DFT results

According to r2SCAN+DMFT at 600 K with a fixed double counting, MnNi8 in I4/mmm (double counting: fixed, bands: r2scan, kelvin: 600) has a change in resistivity ρ on lowering the assumed scattering rate from Γ to Γ/10 of 41 % and a κ_el (DMFT, PM phase, T = 600 K) of 43.2 W/mK.
At the r2SCAN's bands fitted to HSE06's (with spin-orbit coupling) level, In4Se3 (indium selenide) in Pnnm, No. 58 (temperature: 600, bands: hse06, carriers: electrons, doping: 19) shows a band gap used in the calculation (HSE06 with spin-orbit coupling) of 0.59 eV.
At the r²SCAN level, NiAs-type PtBi shows a G-modulus of 32 GPa and a Young's modulus of elasticity of 89 GPa.
At the GGA-PBEsol level, Y3AlB (yttrium aluminum boride) in Pm-3m, No. 221 shows a G-modulus of 38 GPa and a Young's modulus of elasticity of 96 GPa.
According to r2SCAN+rVV10, LiScO2 (lithium scandium oxide) in Pnma, No. 62 has a volume per atom of 10.0 Å^3/atom.
Experiment gives TaCr2 (C14, P63/mmc) a density of 11.2 g/cm³. According to r2SCAN+rVV10, TaCr2 in Fd-3m has a mass per unit volume of 11.64 g/cc, an energy relative to the most stable decomposition products of 44 meV per atom, a cohesive energy of 5.24 eV atom⁻¹ and a density of states at the Fermi energy of 0.81 per eV per atom.
At the r2SCAN+rVV10 level, the Nb-Ag compound Nb3Ag in P4/mmm, No. 123 shows a magnetic moment per atom of 0.00 Bohr magnetons per atom.
According to r2SCAN+rVV10, Cs2LiAlCl6 (cesium lithium aluminum chloride) in P-3m1, No. 164 has a volume per atom of 26.1 Å^3/atom.
At the HSE06 level, CaCd3O4 (calcium cadmium oxide) in Pm-3m, No. 221 shows a calculated energy band gap of 1.26 eV.
At the r2SCAN+rVV10 level, ordered Mg0.5Hg0.5Sb2 in F222, No. 22 shows a ΔH_f of -0.07 eV atom⁻¹.
At the r2SCAN+rVV10 level, In3AsSe3 in Cm shows a volume per atom of 29.2 Å^3/atom.
At the r²SCAN level, Ti2SnO6 (titanium tin oxide) in Pbcn, No. 60 shows a calculated minimum vertical gap between the valence and conduction bands of 3.24 eV.
At the r²SCAN level, HfGeO4 in I41/a (temperature: 300) shows a LTC in the direction of easiest heat flow at 300 K from the phonon Boltzmann equation at the r2SCAN level of 13.76 W/mK, an isotopically pure average lattice thermal conductivity at 300 K (r2SCAN, BTE) of 12.51 W/mK, a r2SCAN BTE 4ph share of heat-carrying phonon scattering at T = 300 K of 2.1 %, a phonon mean free path at 50% cumulative lattice thermal conductivity at 300 K (BTE, r2SCAN) of 57.5 nm, a BTE-calculated LTC along the a axis at 300 K using r2SCAN of 13.76 W/mK and a lattice contribution to the thermal conductivity along b at 300 K (Boltzmann transport, r2SCAN meta-GGA) of 13.76 W/mK.
According to GGA-PBEsol, LiYSi (lithium yttrium silicide) in P63/mmc, No. 194 has a volume per atom of 19.0 Å^3/atom.
At the r²SCAN level, Mg2Rh2B (magnesium rhodium boride) in Cmce, No. 64 shows a G-modulus of 72 GPa and a Young's modulus of elasticity of 185 GPa.
According to r²SCAN, Hf3Zr2C2 (hafnium zirconium carbide) in Cm, No. 8 has a magnetic moment per atom of 0.00 Bohr magnetons per atom.